First-principles data

Crystal, Space group, Case, Theory, Lowest optical phonon at the zone centre (negative if imaginary) [cm⁻¹]
CdZnTe2, R3m, -3.6% biaxial strain in the (0001) plane, PBE, 31.31